Computed values

- NaGeSiN₃ [Cm, #8]: DFT (r2SCAN) calculated energy band gap 3.37 eV
- (112̄0) 2H-Si surface, H-terminated 7.7 Å slab: DFT (PBEsol) ionisation energy 4.89 eV
- (100) ZrMgLi₂O₄ surface [I4̄m2, #119], d_slab = 4.2 Å: DFT (r2SCAN) ionisation energy 5.54 eV
- CuY, film, in (110) orientation,, roughly 7 Å in thickness, outermost Y sites occupied by Sc: DFT (PBE) E_vac − E_F 3.45 eV